1. a-La2Hf2O7, reaction Hf-O + NH3 → Hf-NH2 + H-O of one molecule with one Hf-O bond, at one 2.03 Å bond between the attacked Hf (bonded to 6 O) and the leaving O (bonded to 1 Hf and 3 La, at 87°, 95° and 96° to the bond), selected for its low transition state: r²SCAN on r²SCAN+rVV10 geometries (remark: barely checked against measurements; a learned potential made the glass; other bonds change too; probably about 0.2 eV too low, to judge by coupled cluster on molecules; the search is unsure in glasses with a metal; the attacked bond doesn't fully break; a higher saddle may lie on the way) E_TS (vs. free gas + empty glass) 1.02 eV
2. 4H-SiC, C_i–Mg_Si center, 4H polytype, charge +1, spin 1/2, on the quasi-cubic site of Si, about Cs symmetry, nucleus: Si with 4 C at 1.87 to 1.95 Å, 3.04 Å from the atom with the most spin, mean of 2 alike: hybrid DFT (HSE06) (remark: the isotropic part lacks core polarization) smallest-magnitude principal value of the ²⁹Si hyperfine tensor -9.78 MHz, ²⁹Si A-tensor principal component of second-largest magnitude -10.5 MHz, ²⁹Si principal hyperfine coupling constant of largest magnitude -16.8 MHz
3. Al2Sc in No. 227, free-standing [110] NW (diameter 0.46 nm), periodic Al3Sc2 cell of 5 atoms, current parallel to the wire, at 300 K: DFT (r2SCAN) (remark: not checked against measurements; magnetic here, unlike the bulk, perhaps spuriously; gapped, so only thermal carriers conduct and the value is very unsure; a lower magnetic state may have been missed) ballistic Landauer conductance 0.0027 G₀, ballistic electrical conductance divided by cross-section area 0.0013 ×10¹⁵ S/m², area-normalized ballistic conductance relative to bulk 0.0023, electrical conductivity normalized to the bulk value for the same constant relaxation time 0.0008
4. In-Ga-Zn oxide (amorphous, 1:3:2 metal atomic ratio), Ga atom (bonded to 5 O; to 4 O without the defect; 3.33 Å from the defect) at an O vacancy (charge 0; the missing O was bonded to 1 In and 2 Ga; nearest metals Ga at 1.8 Å, In at 1.8 Å, Ga at 2.8 Å, Ga at 3.3 Å and Zn at 3.3 Å): DFT (r2SCAN) (remark: such values missed their lab check; a learned potential made the glass) ⁷¹Ga QCC (C_Q) -12.1 MHz, quadrupole asymmetry parameter η 0.38
5. gas-phase protolysis WH(CH3O)Cp2 + CH3OH → W(CH3O)2Cp2 + H2: ωB97X-D3(BJ) ΔS_r(T = 298 K, P = 1 bar) -56.4 J/(mol K), change in zero-point energy on reaction -18.5 kJ/mol
6. monoclinic HfO2 in No. 14, Sn_Hf–S_O center, charge -1, spin 1/2, on the O site with 3 Hf at a mean 2.08 Å, about C1 symmetry, nucleus: O with 3 Hf at 2.11 to 2.19 Å, 2.46 Å from the atom with the most spin: r²SCAN on HSE06 geometries (remark: this charge is never the stable one; in a test radical the isotropic part was over 25% off the all-electron value) isotropic hyperfine parameter a for ¹⁷O -34.9 MHz, ¹⁷O anisotropic HFCC A_aniso (A∥ = A_iso + 2A_aniso) -4.26 MHz
7. unmodified aluminum (111), ordered monolayer of the alcohol C4H10O (R-OH → RO* + ½ H2, R = butyl), 3.63 molecules/nm², 1 per cell: optB88-vdW on rev-vdW-DF2 geometries (remark: not checked against measurements; noisy by about 0.05 eV) Φ_bare 4.23 eV
8. elementary step Si2H6_ad → 2 SiH3_ad on Mo(321) with a Br precoverage of 6.3 × 10¹⁴ atoms/cm², surface cell area 1.11 nm²: optB88-vdW//rev-vdW-DF2 (remark: the same calculation in rev-vdW-DF2 missed its lab check on clean surfaces' barriers; an adsorbed state may be short-lived; it may split as it lands; the barrier may be far too high, as the path may not begin at the reactant's lowest pose; the layer rearranges into a higher form than its reference, and a lower one may exist; only an estimate, as no saddle converged) barrier height from the adsorbed reactant to the transition state 0.74 eV
9. HfN in No. 225, freestanding (110) thin film (t = 1.75 nm), conduction along [001] at 300 K, 11 atomic planes thick: PBEsol on rescaled r²SCAN geometries (remark: not checked against measurements) ballistic electrical conductance per unit transverse length 20.0 G₀/nm, ballistic electrical conductance divided by cross-section area 0.888 ×10¹⁵ S/m², area-normalized ballistic conductance relative to bulk 0.823, electrical conductivity normalized to the bulk value for the same constant relaxation time 0.651, relative contribution of the majority spin channel to the total ballistic conductance 52 %
10. non-polar orthorhombic HfO2 (space group Pbcn) co-doped with 6.25 cat.% Al and 3.12 cat.% W, fully relaxed, single Hf29Al2WO64 SQS: r²SCAN+rVV10 average Bader charge per Al atom 2.61 e, average Bader charge per Hf atom 2.73 e, average Bader charge per W atom 3.18 e, average Bader charge per O atom -1.37 e
11. TiSi in No. 62, Ag_Si defect, chemical potentials bounded by the elemental phases or spontaneous vacancy formation, competing compounds not considered: RPBE on r²SCAN geometries (remark: not checked against measurements) defect formation energy of dissolved Ag, Ti-rich chemical potentials, bulk Ag reference 0.91 eV, defect formation energy of dissolved Ag, Si-rich chemical potentials, bulk Ag reference 2.39 eV
12. InP in No. 216, ordered Bi-for-P substitution (1 per 8 P sites), In8P7Bi (F-43m), uncharged cell, pure shear stress on (111) along [11-2], other stresses zero: DFT (r2SCAN) volumetric strain at a shear strain of 35% -5.4 %, volumetric strain at a shear strain of 38.5% -6.1 %, volumetric strain at a shear strain of 42% -6.9 %
13. OH-terminated α-cristobalite SiO2(101) with 4.9 single Si-OH groups per nm², band of the O-H stretch of hydrogen-bonded OH2 bonded to Mg (one mode per cell) at the reacting site before the step Mg-O-H* + HfCl4 → Mg-O-HfCl3* + HCl (earlier: MgCp2 binds at O-H and loses Cp as CpH, then H2O replaces the grafted group's Cp with OH, releasing CpH), cell area 1.6 nm²: DFT (PBEsol) (remark: not checked against measurements; other bonds also changed, which the equation doesn't show; rough, from few k-points) per-cell infrared absorption intensity summed over x and y in the surface plane 1200 km/mol
14. hydroxylated hexagonal La2O3(0001) with a surface OH concentration of 10.0 × 10¹⁴ cm⁻², reaction O-H* + WF6 → O-WF5* + HF (first ligand exchange), 1.20 nm² surface cell: HSE06-D3(BJ)//r²SCAN+rVV10 (remark: not checked against measurements; a more strongly bound state lies off this path; other bonds change too) adsorption energy before reaction (negative if bound) -3.38 eV
15. H2O2 adsorbed on Ir(111) with a precoverage of 7.8 CO nm⁻², surface cell area 1.03 nm²: rev-vdW-DF2 adsorbate O–H bond length 0.98 Å, r(O–O) within the adsorbate 1.47 Å
16. amorphous SiOₓ with x = 1.5 (modelled as Si44O66), one HF molecule: transition-state theory on r²SCAN on r²SCAN+rVV10 geometries (remark: not checked against measurements; the glass is a bond-switching model; may hold only below about 10^2 Pa; uncertain by an order of magnitude or more; a real film may be far more permeable; in some cells a lower path may be missing) log10 of the permeation coefficient in mol/(m·s·Pa) (low-pressure limit, 25 °C, median of 5 cells) -19.6